{"compound": "chalcopyrite CdSnAs2", "space_group": "No. 122", "method": "HSE06", "formation enthalpy [eV atom⁻¹]": -0.19, "observed": "formation enthalpy -60.7 kJ/mol"}
{"compound": "LuHfCuAl3", "space_group": "No. 160", "method": "r2SCAN", "formation enthalpy [eV atom⁻¹]": -0.47}
{"compound": "Ba3AcMnFeTi2O12", "space_group": "No. 141", "method": "r2SCAN", "formation enthalpy [eV atom⁻¹]": -3.04}
{"compound": "In2Te", "space_group": "No. 71", "method": "PBEsol", "formation enthalpy [eV atom⁻¹]": 0.00, "observed": "In2Te (orthorhombic, Pnnm): formation enthalpy -79.9 kJ/mol (298 K)"}